{"formula": "KBa3ZnTa3N8", "sg": "P21/c", "xc": "DFT (r2SCAN)", "shear modulus [GPa]": 36, "Young's modulus [GPa]": 93}
{"formula": "Mo2SnB2", "sg": "No. 119", "xc": "DFT (r2SCAN)", "shear modulus [GPa]": 51, "Young's modulus [GPa]": 137}
{"formula": "KYTiSnO6", "sg": "No. 14", "xc": "r2SCAN+rVV10", "shear modulus [GPa]": 55, "Young's modulus [GPa]": 143}
{"formula": "WRe2N3", "sg": "P4/mmm", "xc": "DFT (r2SCAN)", "shear modulus [GPa]": 221, "Young's modulus [GPa]": 558}